[r²SCAN] PdAg8 (I4/mmm): Ag–Ag nearest-neighbor distance = 2.86 Å, dNN(Pd–Ag) = 2.87 Å
[r²SCAN] LiYCuIn (F-43m): dNN(Li–In) = 2.88 Å, dNN(Y–Cu) = 2.88 Å